Computed values

- Al,Ce-codoped t-HfO2 (P42/nmc) with 12.5% Al and 6.25% Ce on the cation sublattice and 3.12% of O sites vacant for charge compensation, zero stress, one Hf26Al4Ce2O62 special quasirandom structure (SQS): r2SCAN+rVV10 (remark: the tetragonal cell is distorted, and is tetragonal only on average) effective coordination number of O 3.1, mean bond distance of O to its bonded neighbours 2.083 Å
- Si(111) with a full layer of H, one on each top Si atom, etch step (*Si)SiH(OH)2 + H(g) → *Si• + SiH2(OH)2(g) (H• breaking the last Si-Si back bond), A = 1.15 nm² per surface cell: HSE06-D3(BJ)//r2SCAN+rVV10 with a CCSD(T) cluster correction (remark: this method missed its lab check on barriers; no saddle was found; semilocal DFT tends to lower or remove radicals' barriers) overall activation barrier including product desorption (maximum energy increase from any state to a subsequent one) 0.30 eV